Computed values

- rhombohedral ordered In₀.₂₅Ga₀.₂₅Al₀.₅N (R3m), -3.6% (0001) biaxial strain: LDA atomic volume 11.0 Å3/atom
- monoclinic CuCl₃ (C2/m), ε_[001] = -1.2%, uniaxial: MACE-MPA-0+D3(BJ) (machine-learned potential) highest Γ-point phonon frequency of the simulation cell 265.2 1/cm, energy difference ΔE with respect to the unstrained lattice 0.097 meV per atom, uniaxial stress σ (positive in tension) -0.129 GPa
- hexagonal yttrium fluoroselenide (P6̄m2): PBEsol formation enthalpy -2.92 eV atom⁻¹
- orthorhombic Ag₂ZnGeS₂Se₂ (Fmm2): PET-OMAD-S (machine-learned potential) bulk modulus B_0 62 GPa
- TaCr2N (Cmmm): PBEsol bulk modulus B_0 281 GPa
- rhombohedral ordered BaS₀.₅Se₀.₅ (R3m): HSE06 density 4.640 g/cc, mean NN distance 3.228 Å, cell parameter a 4.506 Å, cell length c 23.55 Å, mean distance d_avg of the 6 nearest atoms from the Ba site 3.259 Å
- HgGaAlSe4 (I-4): HISS theoretical E_g 2.63 eV
- tetragonal ordered ZnSn₀.₅Ge₀.₅P₂ (I4̄): vdW-DF3-opt1 atomic volume 21.2 Å3/atom